Within MACE-MPA-0 (machine-learned potential), TiCoIrAl in Pmmm is found to have a ΔH<sub>f</sub> of -0.7 eV atom⁻¹.
Within DFT-PBE, ScNb in R-3m is found to have an average volume per atom of 20 Å3/atom.
Within DFT-PBE, Ca2Co3P4 in I4/mmm is found to have a largest atomic spin magnetic moment of 0.000 μ_B.
ordered Hg<sub>0.25</sub>Cd<sub>0.75</sub>S<sub>0.75</sub>Se<sub>0.25</sub> in P3m1 was studied in PET-OMat-S+D3(BJ) (machine-learned potential), where its lowest optical phonon frequency at Γ (imaginary shown as negative) equals 25.15 cm⁻¹.
Within DFT-PBE, IrCo2 in Immm (+4.5% biaxial strain in the (010) plane) is found to have an average volume per atom of 13 Å3/atom.
Ge<sub>4</sub>HfSnO<sub>8</sub> in P2/m was studied in DFT-r2SCAN (remark: doubtful: it includes the strain energy of another functional's geometry), where its ΔH<sub>f</sub> equals -1.9 eV atom⁻¹.
Within DFT-PBE, NiMn in R-3m is found to have a calculated band-gap energy of 0.0 eV. In experiments on NiMn (L1_0, P4/mmm), the band gap is 0 eV (a metal, no gap).
TaTi<sub>3</sub>Si<sub>4</sub> in Pmmm (at a pressure of 3 GPa) was studied in RPBE, where its density of states within about 0.2 eV of the Fermi energy equals 0.580 states/eV per atom.
copper antimony ditelluride in R-3m was studied in DFT-r2SCAN, where its density of states within about 0.2 eV of the Fermi energy equals 0.308 states/eV per atom and its Fermi-surface average of v<sub>F</sub> equals 8.147 10⁵ m/s.
Within DFT-PBEsol, rock-salt SiC in Fm-3m (+2.4% uniaxial strain along [111]) is found to have a lowest optical phonon frequency at Γ (imaginary shown as negative) of 401.6 cm⁻¹.
Within PET-OMat-S (machine-learned potential), CoNiF<sub>4</sub> in Cmmm (remark: without LO-TO splitting) is found to have a maximum zone-center phonon frequency (no LO-TO splitting) of 496 cm⁻¹.
Within vdW-DF-C09, LiFeAs<sub>2</sub>O<sub>7</sub> in C2 is found to have a calculated band-gap energy of 0.5 eV.